We ran r2SCAN+rVV10 on I4/mcm CoSn2(101) on Fm-3m Cu(111), fit 3 and found that its ideal work of separation is 2.19 J/m2, its closest atomic contact across the interface is 2.45 Å and its interfacial contact potential is -0.616 eV.